{"compound": "Al2 Ni7 Sn2", "space_group": "P-6m2, No. 187", "method": "PET-OMat-S (machine-learned potential)", "energy of formation [eV per atom]": -0.26}
{"compound": "Co1 Fe1", "space_group": "P21/m, No. 11", "method": "PBEsol", "energy of formation [eV per atom]": 0.01}
{"compound": "GaIn5N6", "space_group": "Cm", "method": "PBEsol", "remark": "doubtful: it includes the strain energy of another functional's geometry", "energy of formation [eV per atom]": -0.10}
{"compound": "Ag2 Co3 Tm1", "space_group": "P6/mmm, No. 191", "method": "PBEsol", "energy of formation [eV per atom]": 0.20}
{"compound": "Ba1 Hf3 O9 Sr2", "space_group": "Cmmm, No. 65", "method": "MACE-MPA-0 (machine-learned potential)", "energy of formation [eV per atom]": -3.52}
{"compound": "InAuSb2", "space_group": "P3m1", "method": "MS2", "remark": "doubtful: it includes the strain energy of another functional's geometry", "energy of formation [eV per atom]": 0.11}
{"compound": "ZnSiSb2", "space_group": "P3m1", "method": "SevenNet-0 (machine-learned potential)", "energy of formation [eV per atom]": 0.06}
{"compound": "2H-SiGe", "system": "wurtzite starting geometry", "method": "PET-MAD-S 1.6 (machine-learned potential)", "energy of formation [eV per atom]": 0.03}
{"compound": "C2 Hf1 Si1", "space_group": "R3m, No. 160", "method": "PBEsol", "energy of formation [eV per atom]": -0.03}
{"compound": "HfSi3C2Ge2", "space_group": "Pmm2", "method": "PBEsol", "energy of formation [eV per atom]": 0.15}
{"compound": "rocksalt GaP", "space_group": "Fm-3m, No. 225", "method": "PBE", "energy of formation [eV per atom]": -0.01, "expt.": "GaP (zincblende, F-43m): formation enthalpy -100.2 kJ/mol (298 K)"}
{"compound": "Co1 Cu3", "space_group": "R-3m, No. 166", "method": "PET-OMat-S (machine-learned potential)", "energy of formation [eV per atom]": 0.07}
{"compound": "orthorhombic CuSe", "method": "PBEsol", "remark": "doubtful: it includes the strain energy of another functional's geometry", "energy of formation [eV per atom]": -0.11, "expt.": "formation enthalpy -36.8 kJ/mol (β, 298 K)"}
{"compound": "Ga1 In1 Sb2", "space_group": "P3m1, No. 156", "method": "PBE", "energy of formation [eV per atom]": -0.13}
{"compound": "Se2 Sn5 Te3", "space_group": "R-3m, No. 166", "method": "r2SCAN", "energy of formation [eV per atom]": -0.32}
{"compound": "Au2 Cu1 Sn3", "space_group": "C2/m, No. 12", "method": "MACE-MPA-0 (machine-learned potential)", "energy of formation [eV per atom]": -0.13}
{"compound": "Ge2 S1 Se1", "space_group": "Pmn21, No. 31", "method": "r2SCAN", "remark": "doubtful: it includes the strain energy of another functional's geometry", "energy of formation [eV per atom]": -0.23}
{"compound": "Hf2 O8 Si1 Ti1", "space_group": "I-4m2, No. 119", "method": "revPBE", "remark": "doubtful: it includes the strain energy of another functional's geometry", "energy of formation [eV per atom]": -3.03}
{"compound": "Ag1 Cu2 Zr1", "space_group": "Fm-3m, No. 225", "method": "LDA", "remark": "doubtful: it includes the strain energy of another functional's geometry", "energy of formation [eV per atom]": -0.08}
{"compound": "Co1 Mg1 Mn4 O8", "space_group": "F222, No. 22", "method": "PBE+U", "energy of formation [eV per atom]": -2.10}
{"compound": "Si4 Ti1 W1 Zr2", "space_group": "Pmm2, No. 25", "method": "PBEsol", "energy of formation [eV per atom]": -0.48}
{"compound": "C3 Ge1 Pb4", "space_group": "P3m1, No. 156", "method": "LDA", "energy of formation [eV per atom]": 1.25}
{"compound": "FeCo2Ni", "space_group": "P2/m", "method": "SCAN", "remark": "doubtful: it includes the strain energy of another functional's geometry", "energy of formation [eV per atom]": -0.07}
{"compound": "ZnIn2SiO6", "space_group": "P-6m2", "method": "r2SCAN+rVV10", "remark": "doubtful: it includes the strain energy of another functional's geometry", "energy of formation [eV per atom]": -1.97}
{"compound": "Pb1 Te3 Zr1", "space_group": "R3m, No. 160", "method": "rev-vdW-DF2", "energy of formation [eV per atom]": -0.61}
{"compound": "Ca1 Cu7 Hf1 Hg3", "space_group": "Pm, No. 6", "method": "PBE", "remark": "doubtful: it includes the strain energy of another functional's geometry", "energy of formation [eV per atom]": 0.01}
{"compound": "alpha-SnO", "system": "P4/nmm before relaxation", "method": "vdW-DF", "energy of formation [eV per atom]": -1.44, "expt.": "formation enthalpy -68.4 kcal/mol (single crystal, 298 K)"}
{"compound": "Al2 Nb3 Ta3", "space_group": "Pmm2, No. 25", "method": "rSCAN", "remark": "doubtful: it includes the strain energy of another functional's geometry", "energy of formation [eV per atom]": -0.18}
{"compound": "Na2 O6 Ti1 W1", "space_group": "P4/mmm, No. 123", "method": "r2SCAN", "energy of formation [eV per atom]": -2.59}
{"compound": "Ba1 Hf2 O6 Sr1", "space_group": "P4/mmm, No. 123", "method": "PBE", "energy of formation [eV per atom]": -3.38}
{"compound": "Al1 In7 N8", "space_group": "P-42m, No. 111", "method": "PBE+D3(BJ)", "energy of formation [eV per atom]": -0.26}
{"compound": "C1 Se1 Si2 Te5", "space_group": "P3m1, No. 156", "method": "rev-vdW-DF2", "energy of formation [eV per atom]": 0.51}